Relaxed structures from a DFT study of the reaction O-Al(OMe)2* + H2O → O-Al(OH)(OMe)* + MeOH (co-reactant's ligand exchange; following O-H* + Al(OMe)3 → O-Al(OMe)2* + MeOH; the grafted Al is bonded to one O and one OH of the surface) on α-cristobalite SiO2(101) with 4.9 single silanols per nm²

They can include metastable forms, forms that only their symmetry keeps from distorting, and reference structures, such as a clean host or a free molecule. Many lattices were held, and may come from another functional. Learned potentials proposed many of the starting structures, and made any amorphous part.

A slab (1 Al, 2 C, 23 H, 67 O and 32 Si atoms), relaxed in r2SCAN+rVV10 with the first 40 atoms held:
125
Lattice="12.8567 0 0 -2.0524 12.6918 0 0 0 25" pbc="T T F"
H 7.08 2.814 6
H 3.353 5.987 6
H -0.375 9.16 6
H 8.755 12.333 6
H 1.73 0.184 6.474
H 10.859 3.357 6.474
H 7.132 6.53 6.474
H 3.405 9.703 6.474
O 5.86 1.102 7.332
O 2.133 4.275 7.332
O 11.262 7.448 7.332
O 7.535 10.621 7.332
Si 6.589 2.542 7.355
Si 2.862 5.715 7.355
Si -0.866 8.888 7.355
Si 8.264 12.061 7.355
Si 2.254 0.294 7.843
O 9.266 0.518 7.774
Si 11.383 3.467 7.843
O 5.539 3.691 7.774
Si 7.656 6.64 7.843
O 1.812 6.864 7.774
Si 3.929 9.813 7.843
O 10.942 10.037 7.774
O 0 2.816 7.898
O 9.129 5.989 7.898
O 5.402 9.162 7.898
O 1.675 12.335 7.898
Si 5.232 0.017 8.345
O 2.383 1.84 8.29
Si 1.505 3.19 8.345
O 11.512 5.013 8.29
Si 10.634 6.363 8.345
O 7.785 8.186 8.29
Si 6.907 9.536 8.345
O 4.058 11.358 8.29
O 7.806 2.577 8.414
O 4.078 5.75 8.414
O 0.351 8.923 8.414
O 9.48 12.096 8.414
Si 9.111 1.722 8.846
Si 10.774 11.237 8.849
O 10.41 2.679 8.865
Si 5.379 4.893 8.854
O 6.68 5.852 8.866
Si 1.647 8.064 8.85
O 2.955 9.015 8.869
O -0.772 12.185 8.869
O 5.256 0.644 9.828
O 1.566 3.82 9.831
O 10.689 7.017 9.815
O 6.881 10.157 9.845
O 8.956 1.142 10.345
O 1.424 7.474 10.337
O 10.507 10.658 10.331
O 5.208 4.321 10.357
O 0.208 2.073 11.226
O 9.237 5.319 11.179
Si 4.64 0.372 11.293
Si 0.94 3.516 11.284
Si 10.03 6.728 11.251
Si 6.318 9.919 11.339
O 1.869 11.616 11.298
O 5.531 8.501 11.37
O -0.121 4.685 11.637
O 9.004 7.916 11.612
O 3.597 1.549 11.654
O -0.274 10.135 11.843
Si -1.745 10.788 11.826
O 5.318 11.107 11.793
Si 9.501 1.373 11.854
Si 5.713 4.492 11.888
Si 1.937 7.634 11.861
O 3.415 6.999 12.017
O 10.96 0.732 12.083
O 7.198 3.895 12.1
O 9.62 2.939 12.223
Si 8.742 4.289 12.333
O 5.808 6.054 12.311
O 2.079 9.179 12.304
Si 1.209 10.556 12.344
O -1.595 12.336 12.266
O 5.847 0.472 12.368
Si 12.517 1.044 12.36
O 2.089 3.543 12.425
O 11.191 6.707 12.376
Si 4.926 7.401 12.394
O 7.537 9.942 12.399
O 8.458 0.629 12.83
Si 3.413 2.683 12.801
O 4.693 3.677 12.838
Si -0.357 5.835 12.752
O 0.922 6.825 12.832
Si 8.824 9.038 12.768
O 10.13 9.991 12.84
Si 5.121 12.353 12.806
O -0.124 1.721 13.828
O 8.96 4.992 13.791
O 1.199 11.162 13.809
O 4.928 8.008 13.918
H 9.864 4.943 14.137
H 0.773 1.655 14.186
O 3.119 2.015 14.247
O -0.723 5.143 14.182
O 8.49 8.318 14.187
H 8.767 7.398 14.281
H 5.797 8.115 14.326
O 4.867 11.845 14.337
H -0.348 4.271 14.353
H 3.719 1.327 14.601
H 4.15 12.377 14.803
H 3.436 9.126 14.913
H 4.143 10.54 14.859
O 3.387 10.023 15.283
Al 1.891 11.139 15.373
O 4.765 0.004 15.552
H -0.948 10.412 15.813
H 5.189 1.676 16.688
O 0.942 10.636 16.676
C 4.984 0.612 16.83
C -0.449 10.453 16.791
H 5.84 0.153 17.337
H -0.659 9.515 17.316
H -0.901 11.271 17.366
H 4.102 0.501 17.468

A slab (1 Al, 2 C, 23 H, 67 O and 32 Si atoms), relaxed in r2SCAN+rVV10 with the first 40 atoms held:
125
Lattice="12.8567 0 0 -2.0524 12.6918 0 0 0 25" pbc="T T F"
H 7.08 2.814 6
H 3.353 5.987 6
H -0.375 9.16 6
H 8.755 12.333 6
H 1.73 0.184 6.474
H 10.859 3.357 6.474
H 7.132 6.53 6.474
H 3.405 9.703 6.474
O 5.86 1.102 7.332
O 2.133 4.275 7.332
O 11.262 7.448 7.332
O 7.535 10.621 7.332
Si 6.589 2.542 7.355
Si 2.862 5.715 7.355
Si -0.866 8.888 7.355
Si 8.264 12.061 7.355
Si 2.254 0.294 7.843
O 9.266 0.518 7.774
Si 11.383 3.467 7.843
O 5.539 3.691 7.774
Si 7.656 6.64 7.843
O 1.812 6.864 7.774
Si 3.929 9.813 7.843
O 10.942 10.037 7.774
O 0 2.816 7.898
O 9.129 5.989 7.898
O 5.402 9.162 7.898
O 1.675 12.335 7.898
Si 5.232 0.017 8.345
O 2.383 1.84 8.29
Si 1.505 3.19 8.345
O 11.512 5.013 8.29
Si 10.634 6.363 8.345
O 7.785 8.186 8.29
Si 6.907 9.536 8.345
O 4.058 11.358 8.29
O 7.806 2.577 8.414
O 4.078 5.75 8.414
O 0.351 8.923 8.414
O 9.48 12.096 8.414
Si 9.11 1.722 8.846
O 10.409 2.68 8.864
Si 5.379 4.892 8.852
O 6.679 5.85 8.866
Si 1.648 8.064 8.852
O 2.955 9.017 8.868
Si 10.775 11.237 8.85
O -0.773 12.187 8.868
O 5.264 0.635 9.836
O 1.552 3.826 9.827
O 10.684 7.018 9.815
O 6.885 10.162 9.841
O 8.953 1.143 10.344
O 5.204 4.305 10.349
O 1.436 7.473 10.341
O 10.513 10.665 10.336
O 0.174 2.095 11.228
O 9.215 5.34 11.184
Si 10.015 6.746 11.249
Si 4.63 0.369 11.296
Si 0.911 3.537 11.273
O 5.508 8.512 11.348
Si 6.298 9.927 11.327
O 1.822 11.633 11.285
O 3.6 1.567 11.644
O -0.142 4.711 11.623
O 8.997 7.943 11.601
Si 11.092 10.809 11.841
O 5.299 11.125 11.757
Si 9.476 1.385 11.857
Si 5.707 4.499 11.877
Si 1.935 7.648 11.87
O -0.297 10.152 11.897
O 10.933 0.742 12.106
O 7.186 3.893 12.105
O 3.411 7.015 12.054
O 9.611 2.955 12.211
Si 8.728 4.301 12.333
O 5.811 6.063 12.267
O 2.063 9.198 12.293
O -1.616 12.362 12.269
O 5.803 0.428 12.412
Si 12.489 1.065 12.366
O 2.071 3.571 12.403
O 11.173 6.727 12.379
Si 4.934 7.412 12.392
O 7.505 9.948 12.401
Si 1.199 10.574 12.355
Si -0.372 5.855 12.747
O 8.411 0.665 12.824
Si 3.394 2.714 12.77
O 4.677 3.699 12.834
O 0.907 6.841 12.831
Si 8.8 9.055 12.764
O 10.095 10.022 12.846
Si 5.114 12.335 12.818
O -0.143 1.752 13.83
O 8.948 4.996 13.794
O 1.233 11.199 13.818
O 4.998 7.996 13.915
H 9.856 4.957 14.133
H 0.759 1.692 14.179
O 3.069 2.049 14.221
O -0.739 5.151 14.171
O 8.467 8.324 14.178
H -0.371 4.273 14.331
H 8.747 7.405 14.272
H 5.877 8.152 14.285
O 4.956 11.858 14.361
H 3.624 1.313 14.514
H 4.5 10.985 14.631
H 3.607 9.166 14.943
H 3.72 12.584 15.113
O 3.457 10.054 15.285
Al 1.981 10.968 15.349
O 2.824 12.655 15.579
H -0.923 10.902 15.742
C -0.462 10.762 16.729
O 0.944 10.837 16.681
H 5.282 1.585 16.81
C 5.062 0.523 16.91
H -0.78 9.787 17.116
H 5.878 0.003 17.413
H 4.131 0.364 17.448
H -0.859 11.534 17.4

A slab (1 Al, 2 C, 23 H, 67 O and 32 Si atoms), relaxed in r2SCAN+rVV10 with the first 40 atoms held:
125
Lattice="12.8567 0 0 -2.0524 12.6918 0 0 0 25" pbc="T T F"
H 7.08 2.814 6
H 3.353 5.987 6
H -0.375 9.16 6
H 8.755 12.333 6
H 1.73 0.184 6.474
H 10.859 3.357 6.474
H 7.132 6.53 6.474
H 3.405 9.703 6.474
O 5.86 1.102 7.332
O 2.133 4.275 7.332
O 11.262 7.448 7.332
O 7.535 10.621 7.332
Si 6.589 2.542 7.355
Si 2.862 5.715 7.355
Si -0.866 8.888 7.355
Si 8.264 12.061 7.355
Si 2.254 0.294 7.843
O 9.266 0.518 7.774
Si 11.383 3.467 7.843
O 5.539 3.691 7.774
Si 7.656 6.64 7.843
O 1.812 6.864 7.774
Si 3.929 9.813 7.843
O 10.942 10.037 7.774
O 0 2.816 7.898
O 9.129 5.989 7.898
O 5.402 9.162 7.898
O 1.675 12.335 7.898
Si 5.232 0.017 8.345
O 2.383 1.84 8.29
Si 1.505 3.19 8.345
O 11.512 5.013 8.29
Si 10.634 6.363 8.345
O 7.785 8.186 8.29
Si 6.907 9.536 8.345
O 4.058 11.358 8.29
O 7.806 2.577 8.414
O 4.078 5.75 8.414
O 0.351 8.923 8.414
O 9.48 12.096 8.414
Si 1.644 8.062 8.844
Si 9.108 1.722 8.851
O 10.409 2.677 8.865
Si 5.378 4.893 8.86
O 6.68 5.85 8.864
O 2.955 9.011 8.87
Si 10.784 11.237 8.855
O -0.774 12.196 8.865
O 5.249 0.681 9.814
O 1.558 3.827 9.826
O 10.642 7.023 9.821
O 6.915 10.138 9.841
O 1.371 7.446 10.309
O 8.942 1.154 10.358
O 5.196 4.346 10.37
O 10.616 10.658 10.355
O 0.122 2.136 11.216
O 9.207 5.349 11.225
O 1.804 11.645 11.193
Si 4.576 0.401 11.251
Si 0.903 3.555 11.271
Si 10.001 6.759 11.273
Si 6.294 9.923 11.31
O 5.492 8.523 11.389
O 3.551 1.58 11.636
O -0.134 4.749 11.601
O 5.291 11.157 11.621
O 8.983 7.95 11.674
Si 1.923 7.626 11.815
Si 9.453 1.388 11.879
Si 5.666 4.526 11.913
O 3.391 6.968 11.923
Si -1.719 10.857 11.881
O 10.913 0.763 12.138
O 7.152 3.927 12.131
O -0.249 10.237 12.105
O 2.109 9.185 12.18
O 9.548 2.95 12.261
Si 1.314 10.593 12.346
O -1.617 12.422 12.263
O 5.773 0.455 12.353
Si 12.472 1.113 12.373
O 2.042 3.563 12.419
Si 8.693 4.318 12.372
O 5.765 6.082 12.355
O 11.18 6.75 12.38
Si 4.863 7.422 12.413
O 7.491 10.003 12.394
Si -0.366 5.874 12.743
Si 5.065 12.339 12.69
O 8.394 0.61 12.836
Si 3.361 2.698 12.808
O 4.642 3.691 12.842
O 0.909 6.87 12.828
Si 8.797 9.12 12.779
O 10.088 10.084 12.841
O -0.148 1.808 13.828
O 8.906 5.012 13.832
O 1.687 11.213 13.76
O 4.883 7.989 13.932
H 0.755 1.741 14.179
O 3.037 2.023 14.235
H 9.815 5.002 14.169
O -0.717 5.156 14.162
H 4.234 8.643 14.248
O 4.719 11.656 14.155
H -0.373 4.263 14.297
O 8.473 8.506 14.255
H 8.524 7.549 14.359
H 5.456 11.037 14.644
H 3.634 1.363 14.673
Al 3 11.447 14.849
H 6.797 9.552 15.009
O 6.211 10.191 15.455
O 4.693 0.276 15.59
H 1.595 8.941 15.577
O 3.431 9.938 15.626
H 5.457 9.684 15.809
H 6.517 1.259 15.852
C 2.478 9.061 16.218
C 5.57 1.067 16.373
H 2.933 8.076 16.358
H 5.096 2.031 16.582
H 2.152 9.432 17.195
H 5.796 0.583 17.331

A slab (1 Al, 2 C, 23 H, 67 O and 32 Si atoms), relaxed in r2SCAN+rVV10 with the first 40 atoms held:
125
Lattice="12.8567 0 0 -2.0524 12.6918 0 0 0 25" pbc="T T F"
H 7.08 2.814 6
H 3.353 5.987 6
H -0.375 9.16 6
H 8.755 12.333 6
H 1.73 0.184 6.474
H 10.859 3.357 6.474
H 7.132 6.53 6.474
H 3.405 9.703 6.474
O 5.86 1.102 7.332
O 2.133 4.275 7.332
O 11.262 7.448 7.332
O 7.535 10.621 7.332
Si 6.589 2.542 7.355
Si 2.862 5.715 7.355
Si -0.866 8.888 7.355
Si 8.264 12.061 7.355
Si 2.254 0.294 7.843
O 9.266 0.518 7.774
Si 11.383 3.467 7.843
O 5.539 3.691 7.774
Si 7.656 6.64 7.843
O 1.812 6.864 7.774
Si 3.929 9.813 7.843
O 10.942 10.037 7.774
O 0 2.816 7.898
O 9.129 5.989 7.898
O 5.402 9.162 7.898
O 1.675 12.335 7.898
Si 5.232 0.017 8.345
O 2.383 1.84 8.29
Si 1.505 3.19 8.345
O 11.512 5.013 8.29
Si 10.634 6.363 8.345
O 7.785 8.186 8.29
Si 6.907 9.536 8.345
O 4.058 11.358 8.29
O 7.806 2.577 8.414
O 4.078 5.75 8.414
O 0.351 8.923 8.414
O 9.48 12.096 8.414
Si 1.644 8.063 8.844
Si 10.782 11.239 8.848
Si 9.107 1.721 8.855
O 10.409 2.675 8.866
Si 5.377 4.894 8.864
O 6.682 5.849 8.865
O 2.956 9.01 8.87
O -0.774 12.195 8.865
O 5.266 0.7 9.805
O 1.556 3.816 9.832
O 10.655 7.011 9.823
O 6.914 10.123 9.849
O 1.377 7.451 10.313
O 10.587 10.654 10.339
O 8.937 1.149 10.362
O 5.193 4.372 10.384
O 1.827 11.624 11.101
Si 4.589 0.382 11.232
O 0.103 2.138 11.225
O 9.238 5.313 11.226
Si 0.908 3.544 11.28
Si 10.016 6.732 11.273
Si 6.317 9.888 11.325
O 5.534 8.479 11.417
O 3.553 1.542 11.641
O -0.11 4.752 11.622
O 8.99 7.918 11.663
O 5.3 11.104 11.655
Si 1.923 7.642 11.819
Si -1.714 10.853 11.848
Si 9.441 1.358 11.89
Si 5.659 4.523 11.933
O 3.387 6.978 11.946
O -0.241 10.228 12.016
O 10.907 0.74 12.141
O 7.151 3.937 12.13
O 2.114 9.2 12.181
O -1.612 12.414 12.238
O 5.779 0.415 12.342
O 9.528 2.917 12.29
Si 1.311 10.609 12.276
Si 12.465 1.097 12.371
O 2.048 3.527 12.426
Si 8.697 4.301 12.378
O 5.734 6.065 12.433
O 11.187 6.741 12.386
O 7.527 9.968 12.398
Si 4.854 7.421 12.452
Si 5.057 12.292 12.713
O 8.392 0.56 12.846
Si 3.367 2.659 12.813
O 4.648 3.652 12.843
Si -0.353 5.88 12.757
O 0.91 6.891 12.837
Si 8.842 9.09 12.768
O 10.12 10.069 12.824
O 1.635 11.313 13.661
O -0.152 1.766 13.837
O 8.91 5.008 13.832
O 4.83 8.051 13.952
H 0.752 1.695 14.184
O 3.043 1.989 14.244
H 9.818 5.005 14.169
O -0.701 5.176 14.183
O 4.683 11.612 14.175
H -0.322 4.305 14.348
O 8.597 8.489 14.26
H 4.097 8.622 14.308
H 8.54 7.531 14.359
H 5.412 10.948 14.638
H 3.614 1.31 14.677
Al 2.934 11.369 14.795
H 5.857 9.154 14.928
H 7.153 9.967 15.02
H 1.482 8.623 15.16
O 6.215 10.009 15.254
O 3.232 9.746 15.367
O 4.639 0.128 15.664
C 2.203 8.937 15.927
H 6.503 0.879 16.236
H 2.649 8.04 16.366
C 5.461 0.823 16.581
H 5.088 1.845 16.697
H 1.657 9.468 16.715
H 5.451 0.343 17.567

A slab (1 Al, 2 C, 23 H, 67 O and 32 Si atoms), relaxed in r2SCAN+rVV10 with the first 40 atoms held:
125
Lattice="12.8567 0 0 -2.0524 12.6918 0 0 0 25" pbc="T T F"
H 7.08 2.814 6
H 3.353 5.987 6
H -0.375 9.16 6
H 8.755 12.333 6
H 1.73 0.184 6.474
H 10.859 3.357 6.474
H 7.132 6.53 6.474
H 3.405 9.703 6.474
O 5.86 1.102 7.332
O 2.133 4.275 7.332
O 11.262 7.448 7.332
O 7.535 10.621 7.332
Si 6.589 2.542 7.355
Si 2.862 5.715 7.355
Si -0.866 8.888 7.355
Si 8.264 12.061 7.355
Si 2.254 0.294 7.843
O 9.266 0.518 7.774
Si 11.383 3.467 7.843
O 5.539 3.691 7.774
Si 7.656 6.64 7.843
O 1.812 6.864 7.774
Si 3.929 9.813 7.843
O 10.942 10.037 7.774
O 0 2.816 7.898
O 9.129 5.989 7.898
O 5.402 9.162 7.898
O 1.675 12.335 7.898
Si 5.232 0.017 8.345
O 2.383 1.84 8.29
Si 1.505 3.19 8.345
O 11.512 5.013 8.29
Si 10.634 6.363 8.345
O 7.785 8.186 8.29
Si 6.907 9.536 8.345
O 4.058 11.358 8.29
O 7.806 2.577 8.414
O 4.078 5.75 8.414
O 0.351 8.923 8.414
O 9.48 12.096 8.414
Si 1.642 8.061 8.845
Si 9.109 1.722 8.852
O 10.408 2.678 8.865
Si 5.377 4.891 8.858
O 6.678 5.852 8.864
O 2.955 9.011 8.869
Si 10.787 11.237 8.856
O -0.774 12.2 8.864
O 5.239 0.679 9.815
O 1.548 3.853 9.811
O 10.64 7.029 9.819
O 6.905 10.141 9.844
O 1.356 7.45 10.307
O 8.954 1.15 10.362
O 5.208 4.312 10.357
O 10.651 10.654 10.36
O 0.118 2.175 11.213
O 9.2 5.382 11.245
Si 4.58 0.438 11.265
Si 0.889 3.599 11.254
Si 10.009 6.784 11.278
Si 6.306 9.948 11.325
O 1.826 11.676 11.272
O 5.52 8.551 11.454
O 3.552 1.62 11.63
O -0.155 4.787 11.583
O 9.002 7.988 11.682
O 5.305 11.183 11.65
O 3.405 6.951 11.844
Si 1.942 7.63 11.802
Si 9.475 1.404 11.878
Si 5.678 4.518 11.898
Si -1.676 10.886 11.882
O 7.162 3.919 12.138
O 10.932 0.78 12.152
O 9.569 2.97 12.238
O 2.127 9.189 12.156
O -0.217 10.269 12.157
O -1.587 12.458 12.227
O 5.798 0.522 12.345
O 5.785 6.081 12.29
Si 12.494 1.14 12.37
O 2.043 3.635 12.382
Si 8.7 4.327 12.375
O 11.188 6.789 12.385
Si 4.855 7.402 12.4
O 7.52 10.048 12.394
Si 1.357 10.593 12.404
Si -0.359 5.905 12.737
Si 5.072 12.388 12.688
O 8.415 0.636 12.848
Si 3.34 2.75 12.791
O 4.645 3.712 12.844
O 0.931 6.877 12.824
Si 8.829 9.17 12.77
O 10.117 10.13 12.847
O -0.104 1.817 13.828
O 8.927 4.997 13.845
O 1.748 11.154 13.841
O 4.668 7.89 13.92
H 0.817 1.788 14.142
O 2.959 2.087 14.206
H 9.842 4.983 14.163
O -0.725 5.183 14.152
O 4.691 11.726 14.171
H -0.33 4.319 14.321
H 5.223 8.572 14.336
O 8.507 8.564 14.261
H 8.638 7.616 14.386
H 5.326 11.046 14.554
H 3.6 1.458 14.664
Al 2.97 11.617 14.961
H 7.058 9.479 15.094
O 6.146 9.824 15.179
O 4.682 0.564 15.412
H 6.499 1.554 15.686
H 2.266 8.8 15.693
H 5.839 9.758 16.092
O 3.445 10.466 16.142
C 5.527 1.411 16.175
H 5.052 2.39 16.28
C 2.727 9.316 16.546
H 3.41 8.607 17.03
H 5.697 0.999 17.177
H 1.941 9.568 17.268

A slab (1 Al, 2 C, 23 H, 67 O and 32 Si atoms), relaxed in r2SCAN+rVV10 with the first 40 atoms held:
125
Lattice="12.8567 0 0 -2.0524 12.6918 0 0 0 25" pbc="T T F"
H 7.08 2.814 6
H 3.353 5.987 6
H -0.375 9.16 6
H 8.755 12.333 6
H 1.73 0.184 6.474
H 10.859 3.357 6.474
H 7.132 6.53 6.474
H 3.405 9.703 6.474
O 5.86 1.102 7.332
O 2.133 4.275 7.332
O 11.262 7.448 7.332
O 7.535 10.621 7.332
Si 6.589 2.542 7.355
Si 2.862 5.715 7.355
Si -0.866 8.888 7.355
Si 8.264 12.061 7.355
Si 2.254 0.294 7.843
O 9.266 0.518 7.774
Si 11.383 3.467 7.843
O 5.539 3.691 7.774
Si 7.656 6.64 7.843
O 1.812 6.864 7.774
Si 3.929 9.813 7.843
O 10.942 10.037 7.774
O 0 2.816 7.898
O 9.129 5.989 7.898
O 5.402 9.162 7.898
O 1.675 12.335 7.898
Si 5.232 0.017 8.345
O 2.383 1.84 8.29
Si 1.505 3.19 8.345
O 11.512 5.013 8.29
Si 10.634 6.363 8.345
O 7.785 8.186 8.29
Si 6.907 9.536 8.345
O 4.058 11.358 8.29
O 7.806 2.577 8.414
O 4.078 5.75 8.414
O 0.351 8.923 8.414
O 9.48 12.096 8.414
Si 1.644 8.062 8.844
Si 9.109 1.722 8.851
O 10.409 2.677 8.866
Si 5.378 4.894 8.86
O 6.681 5.851 8.865
O 2.955 9.012 8.87
Si 10.784 11.237 8.855
O -0.774 12.197 8.866
O 5.248 0.681 9.814
O 1.555 3.826 9.827
O 10.642 7.024 9.82
O 6.915 10.139 9.841
O 1.373 7.447 10.309
O 8.943 1.151 10.358
O 5.199 4.347 10.371
O 10.619 10.655 10.355
O 0.114 2.146 11.225
O 9.205 5.355 11.228
O 1.797 11.654 11.2
Si 4.573 0.408 11.251
Si 0.9 3.563 11.274
Si 9.999 6.766 11.272
Si 6.293 9.929 11.31
O 5.491 8.529 11.394
O 3.551 1.59 11.632
O -0.133 4.762 11.603
O 5.29 11.163 11.619
O 8.981 7.958 11.669
Si 1.924 7.633 11.814
Si 9.453 1.389 11.879
Si 5.668 4.531 11.915
O 3.391 6.973 11.929
Si -1.717 10.859 11.881
O 10.911 0.762 12.145
O 7.152 3.932 12.138
O -0.248 10.24 12.115
O 2.113 9.192 12.175
O 9.548 2.952 12.254
O -1.616 12.426 12.254
O 5.77 0.462 12.353
Si 12.47 1.114 12.377
O 2.039 3.57 12.42
Si 8.695 4.32 12.373
O 5.767 6.088 12.355
O 11.177 6.761 12.379
Si 4.864 7.426 12.415
O 7.49 10.011 12.395
Si 1.315 10.597 12.352
Si -0.368 5.888 12.743
Si 5.062 12.345 12.689
O 8.391 0.615 12.837
Si 3.36 2.706 12.807
O 4.641 3.7 12.844
O 0.907 6.883 12.829
Si 8.795 9.125 12.778
O 10.088 10.088 12.842
O -0.146 1.795 13.838
O 8.915 5.009 13.835
O 1.693 11.21 13.769
O 4.884 7.992 13.936
H 0.759 1.733 14.182
O 3.037 2.028 14.233
H 9.826 5.003 14.163
O -0.725 5.176 14.164
O 4.715 11.661 14.152
H -0.353 4.299 14.322
O 8.469 8.506 14.25
H 4.223 8.631 14.254
H 8.538 7.55 14.357
H 5.454 11.043 14.643
H 3.637 1.371 14.673
Al 3.002 11.465 14.858
H 6.771 9.546 15.01
O 6.206 10.202 15.457
O 4.689 0.3 15.583
O 3.442 9.98 15.676
H 1.584 9.03 15.8
H 5.441 9.718 15.822
H 6.549 1.178 15.956
C 5.547 1.083 16.395
C 2.513 9.155 16.37
H 5.127 2.088 16.499
H 2.953 8.165 16.523
H 5.647 0.651 17.398
H 2.266 9.576 17.351

A slab (1 Al, 2 C, 21 H, 66 O and 32 Si atoms), relaxed in r2SCAN+rVV10 with the first 40 atoms held:
122
Lattice="12.8567 0 0 -2.0524 12.6918 0 0 0 25" pbc="T T F"
H 7.08 2.814 6
H 3.353 5.987 6
H -0.375 9.16 6
H 8.755 12.333 6
H 1.73 0.184 6.474
H 10.859 3.357 6.474
H 7.132 6.53 6.474
H 3.405 9.703 6.474
O 5.86 1.102 7.332
O 2.133 4.275 7.332
O 11.262 7.448 7.332
O 7.535 10.621 7.332
Si 6.589 2.542 7.355
Si 2.862 5.715 7.355
Si -0.866 8.888 7.355
Si 8.264 12.061 7.355
Si 2.254 0.294 7.843
O 9.266 0.518 7.774
Si 11.383 3.467 7.843
O 5.539 3.691 7.774
Si 7.656 6.64 7.843
O 1.812 6.864 7.774
Si 3.929 9.813 7.843
O 10.942 10.037 7.774
O 0 2.816 7.898
O 9.129 5.989 7.898
O 5.402 9.162 7.898
O 1.675 12.335 7.898
Si 5.232 0.017 8.345
O 2.383 1.84 8.29
Si 1.505 3.19 8.345
O 11.512 5.013 8.29
Si 10.634 6.363 8.345
O 7.785 8.186 8.29
Si 6.907 9.536 8.345
O 4.058 11.358 8.29
O 7.806 2.577 8.414
O 4.078 5.75 8.414
O 0.351 8.923 8.414
O 9.48 12.096 8.414
Si 1.645 8.062 8.846
Si 9.108 1.721 8.851
O 10.409 2.675 8.867
Si 5.377 4.895 8.861
O 6.683 5.847 8.865
O 2.953 9.015 8.869
Si 10.782 11.238 8.85
O -0.774 12.195 8.865
O 5.252 0.683 9.816
O 1.551 3.823 9.829
O 10.647 7.008 9.824
O 6.938 10.137 9.845
O 1.396 7.448 10.316
O 10.588 10.655 10.341
O 8.934 1.145 10.357
O 5.183 4.365 10.377
Si 4.558 0.398 11.24
O 0.086 2.161 11.227
O 9.207 5.34 11.243
O 1.766 11.655 11.156
Si 0.888 3.569 11.274
Si 9.993 6.758 11.274
O 5.494 8.47 11.303
Si 6.309 9.864 11.301
O 3.555 1.586 11.642
O -0.128 4.779 11.605
O 8.98 7.963 11.635
O 5.288 11.091 11.624
Si 1.914 7.652 11.832
Si 9.438 1.373 11.881
Si 5.651 4.54 11.922
Si -1.75 10.865 11.863
O 3.376 6.997 12.004
O 10.897 0.755 12.15
O 7.132 3.928 12.125
O -0.285 10.227 12.066
O 2.09 9.218 12.173
O -1.621 12.433 12.226
O 9.512 2.931 12.273
Si 1.267 10.609 12.311
O 5.756 0.406 12.351
Si 12.458 1.114 12.372
O 2.027 3.56 12.421
Si 8.673 4.311 12.382
O 5.746 6.089 12.39
O 11.164 6.757 12.387
Si 4.871 7.451 12.415
O 7.454 9.909 12.438
Si 5.056 12.299 12.647
O 8.375 0.567 12.826
Si 3.35 2.704 12.811
O 4.628 3.7 12.848
Si -0.376 5.897 12.752
O 0.886 6.909 12.837
Si 8.814 9.086 12.8
O 10.053 10.12 12.83
O 1.598 11.269 13.719
O -0.156 1.782 13.838
O 8.853 4.985 13.85
O 4.982 8.157 13.868
O 4.658 11.598 14.132
H 0.75 1.719 14.181
O 3.025 2.029 14.238
H 9.76 5.08 14.176
O -0.715 5.178 14.172
H -0.354 4.297 14.322
O 8.72 8.425 14.27
H 4.264 8.631 14.325
H 8.272 7.577 14.356
H 5.196 10.847 14.435
H 3.621 1.372 14.678
Al 2.883 11.422 14.841
O 3.351 9.908 15.541
O 4.659 0.253 15.594
H 1.601 8.78 15.709
H 6.509 1.046 16.151
C 2.512 9.023 16.27
C 5.477 0.953 16.514
H 3.053 8.093 16.465
H 5.077 1.961 16.657
H 2.223 9.455 17.235
H 5.497 0.451 17.488
